Computed values

According to DFT-PBEsol, wolframite-type MgWO4 (P2/c, monoclinic) (-1% biaxial strain in the (001) plane) has an energy relative to the unstrained cell of 1.786 meV/atom and a mean in-plane stress, positive in tension of -2.671 GPa.

At the DFT (r2SCAN) level, Sn4SSe3 (R-3m, rhombohedral) (-1.2% uniaxial strain along [1-100]) shows an energy relative to the unstrained cell of 0.743 meV/atom and a uniaxial stress, positive in tension of -0.742 GPa.

At the PET-MAD-S 1.6+D3(BJ) (machine-learned potential) level, ZnMoN2 (P63/mmc, hexagonal) (+0.75% biaxial strain in the (10-10) plane) shows an energy relative to the unstrained cell of 1.888 meV/atom and a mean in-plane stress, positive in tension of 4.199 GPa.

According to Stillinger-Weber (force field), CdZn5S4Se2 (P3m1, trigonal) (+3.38% shear strain between [11-20] and [1-100]) has an energy relative to the unstrained cell of 2.488 meV/atom and a shear stress of 1.089 GPa.

At the DFT (r2SCAN) level, γ-TaNO (-3% uniaxial strain along [001]) shows an energy relative to the unstrained cell of 11.27 meV/atom and a uniaxial stress, positive in tension of -8.612 GPa.

At the MACE-MPA-0 (machine-learned potential) level, Ru2Ga3 (I4/mmm, tetragonal) (+1.5% uniaxial strain along [100], other dimensions held) shows an energy relative to the unstrained cell of 2.570 meV/atom and a uniaxial stress, positive in tension of 3.768 GPa.

According to vdW-DF-cx, AlB2N3 (Cm, monoclinic) (-2% uniaxial strain along [100]) has an energy relative to the unstrained cell of 2.587 meV/atom and a uniaxial stress, positive in tension of -4.902 GPa.

At the DFT (r2SCAN) level, GaAl3N4 (P3m1, trigonal) (+0.75% uniaxial strain along [0001]) shows an energy relative to the unstrained cell of 0.662 meV/atom and a uniaxial stress, positive in tension of 2.683 GPa.

According to PET-MAD-S 1.6 (machine-learned potential), wurtzite MgSe (P63mc, hexagonal) (+2% biaxial strain in the (0001) plane, other dimensions held) has an energy relative to the unstrained cell of 7.148 meV/atom and a mean in-plane stress, positive in tension of 2.077 GPa.

According to r2SCAN+SOC, Cs2SeF2Cl4 (I4/mmm) (+0.75% uniaxial strain along [110]) has an energy relative to the unstrained cell of 0.066 meV/atom and a uniaxial stress, positive in tension of 0.099 GPa.

At the DFT-PBEsol level, AgInTe2 (I-42m, tetragonal) (-1% biaxial strain in the (110) plane) shows an energy relative to the unstrained cell of 1.020 meV/atom and a mean in-plane stress, positive in tension of -0.510 GPa.

At the DFT-PBEsol level, KNbO3 (P4mm) (-2% uniaxial strain along [001]) shows an energy relative to the unstrained cell of 2.474 meV/atom and a uniaxial stress, positive in tension of -3.367 GPa.

According to MEAM (force field), A15 Fe (Pm-3n) (+2.4% biaxial strain in the (001) plane, other dimensions held) has an energy relative to the unstrained cell of 16.22 meV/atom and a mean in-plane stress, positive in tension of 8.480 GPa.

At the PET-MAD-S 1.6 (machine-learned potential) level, PtS (P42/m, tetragonal) (-4.5% uniaxial strain along [110]) shows an energy relative to the unstrained cell of 15.74 meV/atom and a uniaxial stress, positive in tension of -6.382 GPa.

According to DFT (LDA), TlInZnSiTe4 (I222, orthorhombic) (+0.5% uniaxial strain along [100]) has an energy relative to the unstrained cell of 0.107 meV/atom and a uniaxial stress, positive in tension of 0.308 GPa.

At the SG4 level, CsSnGaF6 (P1, triclinic) (-1.2% uniaxial strain along [001]) shows an energy relative to the unstrained cell of 0.364 meV/atom and a uniaxial stress, positive in tension of -0.166 GPa.